Calculated properties

Calculations on an O atom (of a hydroxyl; neighbours Ga at 2.11 Å (which has 5 O), Zn at 2.11 Å (6 O), In at 2.19 Å (5 O); H at 0.969 Å; 0.97 Å from the defect) at interstitial H (charge +1; as a hydroxyl; nearest metals Ga at 2.6 Å, In at 2.6 Å, Zn at 2.6 Å, Zn at 2.9 Å and Ga at 3.2 Å) in InGaZnO₄ in the amorphous phase (1 eV broadening, energy scale calibrated to ZnO's measured peak) with LAK with a full core hole on r2SCAN geometries (remark: not checked against measurements; a learned potential made the glass; includes a lasting rearrangement of the glass) yield a peak absorption cross section at the oxygen K edge (1st peak out of 2) of 1.76 Mb and a cross section at the 2nd of 2 maxima in the O K-edge NEXAFS of 0.73 Mb.

Calculations on an O atom (neighbours Ga at 1.85 Å (which has 4 O), Ga at 1.92 Å (5 O), Zn at 1.99 Å (4 O)) in amorphous phase of In-Ga-Zn-O with 2:1:2 cation stoichiometry (defect-free, quenched sample 3, 1 eV broadening, energy scale calibrated to ZnO's measured peak) with LAK with a full core hole on r2SCAN geometries (remark: not checked against measurements; a learned potential made the glass) yield a peak absorption cross section at the oxygen K edge (1st peak out of 4) of 1.07 Mb, a cross section at the 2nd of 4 maxima in the O K-edge NEXAFS of 0.80 Mb, an O K-edge XANES peak cross-section (peak 3 of 4) of 0.68 Mb and an O K-edge NEXAFS peak height (absolute cross section, 4th of 4 peaks) of 0.37 Mb.